First-principles data

DFT (PBEsol) run on CuAl2O4 (Fd-3m), at 6 GPa finished: DOS within ~0.4 eV of EF = 0.481 states/eV per atom, spin polarisation in the vicinity of the Fermi level = -68.69 %, max. atomic spin moment ms = 0.639 μ_B
DFT (PBEsol) run on scandium silver oxide ScAg2O4 (I4_1/a, no. 88) (remark: doubtful: a missing or small moment may come from starting with too little spin, or none) finished: DOS within ~0.4 eV of EF = 0.502 states/eV per atom
LAK run on TiV2NbO8 (P2/m), at 7.5 GPa finished: DOS within ~0.4 eV of EF = 0.354 states/eV per atom, spin polarisation in the vicinity of the Fermi level = 98.06 %, max. atomic spin moment ms = 1.426 μ_B
DFT-LDA run on Sc6CuTeSe (P-62m) finished: DOS within ~0.4 eV of EF = 1.173 states/eV per atom
DFT (PBEsol) run on HfZr3Ti3Ga (P3m1) finished: DOS within ~0.4 eV of EF = 1.065 states/eV per atom
PBEsol+SOC run on Cr2Co8In5Ga intermetallic (I4/mmm, no. 139) finished: DOS within ~0.4 eV of EF = 0.934 states/eV per atom, max. atomic spin moment ms = 1.502 μ_B, largest absolute orbital contribution to an atom's magnetic moment = 0.037 μ_B
r2SCAN+SOC run on HfZrTa4Mo2C6 (Pm), +1.5% biaxial strain in the (010) plane, other dimensions held finished: DOS within ~0.4 eV of EF = 0.271 states/eV per atom
DFT (PBEsol) run on murdochite-type Cu6PbO8, under 6 GPa finished: DOS within ~0.4 eV of EF = 0.418 states/eV per atom